Computed values

PbMgSSe (space group Pmm2)
functional: PET-MAD-S 1.6 (machine-learned potential)
volume: 26.2 Å³ per atom

Sc2InN3 (space group P4/mmm), +4.5% uniaxial strain along [001], other dimensions held
functional: PBEsol
remark: doubtful: the gap is so narrow that the bands may be inverted
hole mass (harmonic mean over directions): 0.492 m_e